Calculated properties

Compound, Symmetry, System, Theory, Remark, Result
Ti(CH3NCH2)(N(CH3)2)3 adsorbed on Si-terminated C49-TiSi2(021) (axes a < c < b), -, -, RPBE//rev-vdW-DF2, the same calculation in rev-vdW-DF2 missed its lab check, "formation energy (against Ti(s), CH4(g), NH3(g) and H2(g)) 8.37 eV"
one F atom replacing one O atom in amorphous In-Ga oxide (In:Ga atomic ratio 3:1), -, "where the host O had one 2.01 Å bond to Ga and three bonds to In of 2.07, 2.08 and 2.28 Å", HISS, a learned potential made the glass; not checked against measurements; one site in one model, "reaction energy of filling the O vacancy (negative if favourable) (from ½F2, charge 0 when empty and +1 when filled, Fermi level at the conduction band minimum) -4.20 eV; reaction energy of filling the O vacancy (negative if favourable) (from ½F2, charge +2 when empty and +1 when filled, Fermi level at the conduction band minimum) -4.12 eV"
electron-impact cracking of SnCl2I gas to SnCl2⁺ + I + 2e⁻, -, -, ωB97M-V//ωB97X-D3(BJ), not checked against measurements, thermochemical threshold energy at 0 K 10.63 eV
the reaction MoCp(CO)2(NO)* → MoCp(CO)2* + NO* on Mo(110) precovered with 1.1 (Cp) per nm², -, 1.75 nm² cell, harmonic transition-state theory on optB88-vdW//rev-vdW-DF2, "the same calculation in rev-vdW-DF2 missed its lab check on clean surfaces' barriers; it may split as it lands; only an estimate, as no saddle converged; may be too fast, as any rise to the separated fragments isn't counted", log10 of the forward rate constant in s⁻¹ (200 °C) 7.7; log10 of the forward rate constant in s⁻¹ (300 °C) 8.7; log10 of the forward rate constant in s⁻¹ (400 °C) 9.4
amorphous indium gallium zinc oxide with an atomic ratio of In:Ga:Zn = 3:1:2, -, "O atom (neighbours In at 2.05 Å (which has 6 O), In at 2.11 Å (5 O), In at 2.20 Å (6 O)), undefected host, quenched structure no. 3, broadening width 1 eV, energies corrected to reproduce the experimental peak in ZnO", r2SCAN with half a core hole, not checked against measurements; a learned potential made the glass, peak cross-section of the O K-edge absorption (1st of 2 peaks) 1.26 Mb; peak cross-section of the O K-edge absorption (2nd of 2 peaks) 0.89 Mb
Ni2Si, Pnma, "free-standing 0.47 nm diameter [010] nanowire, 6 atoms per repeat, as Ni4Si2, 300 K, current along the wire", PBEsol on rescaled r2SCAN geometries, not checked against measurements, ballistic conductance 4.00 G₀; ballistic conductance per cross-sectional area 1.80 ×10¹⁵ S/m²; ratio to the bulk's ballistic conductance per area 2.72; ratio to the bulk's conductivity (at the same constant relaxation time) 4.00
CH3NCH on (010)-oriented NiSi with a mixed Ni/Si terminating layer (crystal axes chosen so that b < a < c), -, -, RPBE//rev-vdW-DF2, the same calculation in rev-vdW-DF2 missed its lab check, "formation energy (against CH4(g), NH3(g) and H2(g)) 2.36 eV"
one Cl atom replacing one O atom in amorphous Ga-Zn oxide (Ga:Zn atomic ratio 1:1), -, "charge +1, as a chloride ion, with Cl bonded to Zn at 2.46 Å, Ga at 2.54 Å, Zn at 2.58 Å, Zn at 2.81 Å", r2SCAN meta-GGA, a learned potential made the glass, "highest harmonic wavenumber of the defect's atoms, with the host held 226 cm-1; Bader charge of that Cl -0.65 e"
wurtzite AlN with Mg on 25% of the cation sites and Sn on 25% of the cation sites, -, "stress-free, one quasi-random Al24Mg12Sn12N48 cell", HSE06 hybrid DFT, -, longitudinal sound speed along c at open circuit 8.37 km/s
amorphous ternary oxide containing indium and zinc in a mole ratio of 1 to 2, -, "Zn atom (bonded to 4 O; 2.54 Å from the defect) at interstitial H (charge -1; as a hydroxyl; nearest metals Zn at 2.5 Å, Zn at 2.5 Å, Zn at 2.6 Å, Zn at 2.6 Å and In at 2.7 Å)", r2SCAN meta-GGA, "not checked against measurements; a learned potential made the glass; it may ionize in a larger cell; metals trap two of the electrons, and in HSE06 such forms are almost never as stable as charge +1; without the cell's charged background, about 0.2 eV higher per unit of positive charge; with the core hole its sign may differ", initial-state Zn 1s binding-energy shift (relative to its element's mean in the defect-free film) -0.12 eV; initial-state Zn 1s binding-energy shift (relative to the same atom without the defect) 0.21 eV
"Zr-doped o-HfO2 (Pca2₁) at 25% of the cation sites, with the dopants layered in successive adjacent cation planes perpendicular to b", -, "relaxed lattice, Hf24Zr8O64 simulation cell", r2SCAN+rVV10, -, lattice constant a 5.240 Å; lattice constant b 5.030 Å; lattice constant c 5.053 Å
"(10-10)-cut slab of B4 (wurtzite, P63mc) ZnO with 6 cationic layers and vacuum on both sides", -, "2×1 cell, with 2 × (O replaced by 2 F) on each face per 34 Å² cell", r2SCAN+rVV10, not checked against measurements; the k-mesh can miss a band edge, ionisation energy (mean of both faces) 7.91 eV; electron affinity (mean of both faces) 6.41 eV; calculated band gap (counting any surface states) 1.50 eV
sinoite (disilicon dinitride oxide), -, F replacing N, r2SCAN with HSE06 band edges, a charge may not be stable; the host's gap may be too narrow; the carriers probably lie mostly on the host's atoms, transition level above valence band (0/-1) 4.54 eV; transition level below conduction band (0/-1) 2.07 eV; transition level above valence band (-1/-2) 4.75 eV; transition level below conduction band (-1/-2) 1.86 eV
an interstitial O2 molecule in amorphous InGaZnO4 of low density (5.53 g/cm³), -, "charge 0, as a triplet O2 molecule, with O bonded to no metal, and O bonded to no metal", r2SCAN meta-GGA, a learned potential made the glass, "O-O bond length 1.204 Å; highest harmonic wavenumber of the defect's atoms, with the host held 1613 cm-1; mean Bader charge of that O -0.01 e"
TiSi2O6 (amorphous), -, "reaction Ti-O + H2O → Ti-OH + H-O of one molecule with one Ti-O bond, one representative site: d(Ti–O) = 1.81 Å, ∠Ti–O–Si = 155°, attacked Ti neighbors 4 O, leaving O neighbors 1 Si + 1 Ti", rev-vdW-DF2 on r2SCAN+rVV10 geometries, the same calculation in r2SCAN+rVV10 missed its lab check on reaction energies; a learned potential made the glass; the search is unsure in glasses with a metal; the attacked bond doesn't fully break, "reaction energy (from the free gas and the empty glass, negative if favourable) 0.20 eV"
In-doped wurtzite AlN with In on 4.17% of cation sites, -, "zero stress, one Al46In2N48 special quasirandom structure (SQS)", r2SCAN+rVV10, this method missed its lab check, electromechanical coupling kt² 6.5 %